crystal & space group & method & remark & result \\
\hline
Au$_2$Ba$_2$SeTe$_2$ & C2/m & PET-OMat-S (machine-learned potential) & - & volume 36 Å³ per atom \\
Ba2ZrPbO6 & P4/mmm & LDA & doubtful & hole mass (harmonic mean over directions) 0.870 m_e \\
tetragonal CeCu2Sn2 & #139 & PBEsol & - & spin polarisation near the Fermi level 83.87 %; largest spin moment on one atom 0.751 μB \\
As$_4$Cl$_4$S$_2$SeTe & Cm & PET-OMat-S+D3(BJ) (machine-learned potential) & doubtful: it relaxed to a cell whose proportions differ from the given one's by over 8% & volume 24 Å³ per atom \\